Computed values

1. orthorhombic Ta3U2Ge4 (Pnma): r2SCAN number of electrons in occupied 4s states per Ge atom 1.2, normalized first moment of the occupied Ge 4s projected density of states about EF -9.17 eV, number of electrons in occupied 4p states per Ge atom 2.7, normalized first moment of the occupied Ge 4p projected density of states about EF -3.28 eV
2. rhombohedral ordered Ba0.5Ca0.5S (R-3m): r2SCAN+rVV10 number of electrons in occupied 5p states per Ba atom 6.0, occupied Ba 5p band center relative to the valence band maximum -11.67 eV, number of electrons in occupied 3p states per S atom 5.4, occupied S 3p band center relative to the valence band maximum -1.11 eV
3. hexagonal Ti5BBi3 (P63/mcm): r2SCAN number of electrons in occupied 6p states per Bi atom 3.6, normalized first moment of the occupied Bi 6p projected density of states about EF -4.03 eV
4. hexagonal In2PtY6 (P-62m): r2SCAN number of electrons in occupied 4d states per Y atom 2.0, normalized first moment of the occupied Y 4d projected density of states about EF -1.48 eV, number of electrons in occupied 5d states per Pt atom 8.9, normalized first moment of the occupied Pt 5d projected density of states about EF -3.66 eV, number of electrons in occupied 5s states per In atom 1.2, normalized first moment of the occupied In 5s projected density of states about EF -5.51 eV